Calculated properties

Formula & Symmetry & Theory & Shear modulus [GPa] & Elastic modulus (E) [GPa] \\
\hline
CdMgAgTlSe$_4$ & No. 82 & r2SCAN & 14 & 39 \\
Rb$_4$Ba$_4$TiNb$_2$WO$_{17}$ & No. 1 & r2SCAN & 24 & 61 \\
MgLi$_2$SiSe$_4$ & No. 82 & r2SCAN & 16 & 42 \\
NaWO3 & P-1 & r2SCAN & 90 & 222 \\